acidic Ta–O hydrolysis (cluster: TaO(OH)2-OTaO(OH)2, model for: Ta2O5, etchant: aq. H3O⁺), 4 extra explicit H2O, [etchant] = 1 M, hydrolysis pathway | PBE0-D3(BJ)/SMD//B3LYP-D4 (remark: this method missed its lab check; the metal has fewer neighbors than in many solids, so may react far more easily than its film; the metal may hold too few waters; ωB97M-V's barriers on metals are below measured ones; forms with a further bridge, which can be much lower, were left out) | ΔG‡ at 25 °C (maximum rise in G from the reactants or any prior minimum): 65.1 kJ mol⁻¹ | log10 of the Eyring rate constant per bond (s⁻¹) at 25 °C and 1 M etchant: 1.4
Si–Si bond scission by aqueous HF2⁻ in SiH(GeH3)2-SiH3 (SiGe cluster model), plus 3 explicit H2O, etchant conc. 1 M, proceeding directly with no adduct on a path other than the lowest found | ωB97M-V/SMD//B3LYP-D4 (remark: this method missed its lab check) | ΔG‡ at 25 °C (maximum rise in G from the reactants or any prior minimum): 114.6 kJ mol⁻¹
the aqueous cleavage of the Si-Br bond of SiH3-Br by acid hydrolysis with H3O⁺, 3 further explicit waters, etchant at 1 mol/L, associative path | PBE0-D3(BJ)/SMD//B3LYP-D4 (remark: this method missed its lab check; rough, as its top isn't a saddle; probably too high, as the hydronium must stay beside the bond) | ΔG‡ at 25 °C (maximum rise in G from the reactants or any prior minimum): 53.0 kJ mol⁻¹ | log10 of the Eyring rate constant per bond (s⁻¹) at 25 °C and 1 M etchant: 3.5
oxidation of the Si–Si bond in the silicon cluster model Si(SiH3)(OH)2-SiH3 by HO2⁻ in aqueous solution, 3 additional explicit water molecules, 1 M etchant, stepwise oxidation | ωB97M-V/SMD//B3LYP-D4 (remark: this method missed its lab check) | ΔG‡ at 25 °C (maximum rise in G from the reactants or any prior minimum): 27.2 kJ mol⁻¹ | log10 of the Eyring rate constant per bond (s⁻¹) at 25 °C and 1 M etchant: 8.0
aqueous cleavage of the Si-Si bond of Si(AsH2)(SiH3)(OH)-SiH3 (a cluster model of silicon with arsenic) by F⁻, extra explicit waters: 3, etchant: 1 M, mechanism: associative | ωB97M-V/C-PCM//B3LYP-D4 (remark: this method missed its lab check) | ΔG‡ at 25 °C (maximum rise in G from the reactants or any prior minimum): 57.8 kJ mol⁻¹ | log10 of the Eyring rate constant per bond (s⁻¹) at 25 °C and 1 M etchant: 2.7
the aqueous oxidation of the Si-Sn bond of SiF3-SnH3 (a cluster model of SiGeSn) by HO2⁻, 3 further explicit waters, etchant at 1 mol/L, multistep oxidation | ωB97M-V/C-PCM//B3LYP-D4 (remark: this method missed its lab check; B3LYP-D4 and ωB97M-V disagree, so the saddle may be misplaced) | activation free energy at 25 °C (largest rise from the reactants or any earlier minimum, on or off the pathway): 49.6 kJ mol⁻¹ | log10 of the Eyring rate constant per bond (s⁻¹) at 25 °C and 1 M etchant: 4.1
cleavage of the Si–F bond by water, assisted by HF, in the Si(SiH3)3–F cluster model of halogen-etched silicon in aqueous solution, extra explicit waters: 3, etchant: 1 M, mechanism: associative | r2SCAN-D4/SMD//B3LYP-D4 (remark: this method missed its lab check) | ΔG‡ at 25 °C (maximum rise in G from the reactants or any prior minimum): 68.5 kJ mol⁻¹ | log10 of the Eyring rate constant per bond (s⁻¹) at 25 °C and 1 M etchant: 0.8
wet-chemical oxidation of the Ge-Ge bond in a GeH2(GeH3)-GeH3 cluster representing germanium by aqueous HO2⁻, 3 additional explicit water molecules, 1 M etchant, single-step oxidation | r2SCAN-D4/SMD//B3LYP-D4 (remark: this method missed its lab check; ωB97M-V's barriers for Ge and SiGe are far above those from measured etch rates) | ΔG‡ at 25 °C (maximum rise in G from the reactants or any prior minimum): 80.2 kJ mol⁻¹ | log10 of the Eyring rate constant per bond (s⁻¹) at 25 °C and 1 M etchant: -1.3
aqueous cleavage of the Si-N bond of Si(NH2)3-NHSiH3 (a cluster model of silicon nitride) by acetic acid, extra explicit waters: 3, etchant: 1 M, mechanism: associative | PBE0-D3(BJ)/SMD//B3LYP-D4 (remark: this method missed its lab check; probably overstates the barrier, as another protonated group would leave first; ωB97M-V's Si-N barriers are far below those from measured etch rates) | activation free energy at 25 °C (largest rise from the reactants or any earlier minimum, on or off the pathway): 89.0 kJ mol⁻¹ | log10 of the Eyring rate constant per bond (s⁻¹) at 25 °C and 1 M etchant: -2.8
reaction of HF with TaO(OH)2–OTaO(OH)2 (model compound for Ta2O5) that cleaves the Ta–O linkage in aqueous solution, with 3 more explicit water molecules and 1 mol dm⁻³ etchant, entering group attaches to the metal first, not the most favourable route found | ωB97M-V/SMD//B3LYP-D4 (remark: this method missed its lab check; the metal has fewer neighbors than in many solids, so may react far more easily than its film; the metal may hold too few waters; ωB97M-V's barriers on metals are below measured ones; forms with a further bridge, which can be much lower, were left out) | ΔG‡ at 25 °C (maximum rise in G from the reactants or any prior minimum): 98.6 kJ mol⁻¹
hydrolytic cleavage of Si(CH3)3-OSiH3 (model cluster for low-k SiOCH) at its Si–O bond with the aid of NH3 in aqueous medium, 3 additional explicit waters, etchant concentration 1 mol/L, associative mechanism, alternative to the lowest-energy path located | ωB97M-V/C-PCM//B3LYP-D4 (remark: this method missed its lab check) | ΔG‡ at 25 °C (maximum rise in G from the reactants or any prior minimum): 103.2 kJ mol⁻¹
aqueous-phase scission of the Si-C linkage by H3PO4 in the Si(OSiH3)3-CH3 cluster representing a low-κ SiCOH dielectric, adduct-free direct pathway, 1 M etchant, 3 added explicit waters | ωB97M-V/SMD//B3LYP-D4 (remark: this method missed its lab check) | ΔG‡ at 25 °C (maximum rise in G from the reactants or any prior minimum): 194.0 kJ mol⁻¹ | log10 of the Eyring rate constant per bond (s⁻¹) at 25 °C and 1 M etchant: -21.2 | Eyring log(k2/M⁻¹ s⁻¹) per bond at 25 °C and infinite dilution: -21.2